Simulation summary

Task: estimate the DD-RSH-CAM+SOC result for a neutral oxygen interstitial (O$_{\mathrm{i}}$) in monoclinic Mg$_4$SnSiO$_8$ in C2/m, No. 12 (supercell of 28 atoms).
Answer: theoretical widest band gap in the vicinity of the Fermi level 6.327 eV and theoretical gap between the highest occupied and lowest unoccupied levels 6.327 eV

Task: estimate the DFT (PBEsol) result for a chromium atom occupying a vanadium lattice site (Cr$_{\mathrm{V}}$) in monoclinic MgV$_2$P$_2$O$_{10}$ in C2/m, No. 12 (1-in-6 replacement) (remark: doubtful).
Answer: theoretical widest band gap in the vicinity of the Fermi level 1.251 eV

Task: estimate the HSE06 hybrid DFT result for monoclinic In$_4$GaAl$_3$P$_8$ in Cm, No. 8.
Answer: theoretical widest band gap in the vicinity of the Fermi level 2.040 eV and theoretical gap between the highest occupied and lowest unoccupied levels 2.040 eV

Task: estimate the HSE06 hybrid DFT result for a neutral nitrogen vacancy (VN) (site 2 of 4) in monoclinic ScIn$_6$GaN$_8$ in C2/m, No. 12 (supercell of 32 atoms).
Answer: theoretical widest band gap in the vicinity of the Fermi level 0.387 eV and theoretical gap between the highest occupied and lowest unoccupied levels 0.000 eV